First-principles data

When the reaction [C2H3O2]* + Ru(chd)(CO)3 → [C2H3O2]Ru(chd)(CO)2* + CO (Ru(chd)(CO)3 = tricarbonyl(1,3-cyclohexadiene)ruthenium) at a full inhibitor layer of acetic acid (bound by AcOH + OH* → C2H3O2* + H2O; 0.7 per nm²) on methylated amorphous SiO2 (a model of SiOCH), with 2.8 Si-CH3 and 1.4 OH per nm² (1.45 nm² cell, gas at 10 Pa) is calculated with transition-state theory on optB88-vdW//r²SCAN+rVV10 (remark: not checked against measurements; an unconfirmed saddle; one patch of a glass that a learned potential made; the slab may have a lower form; with estimated vibrations), the log10(net TOF / s⁻¹) at 150 °C, without competing reactions is -13.7, the log10(net TOF / s⁻¹) at 250 °C, without competing reactions is -11.2 and the log10(net TOF / s⁻¹) at 350 °C, without competing reactions is -9.4.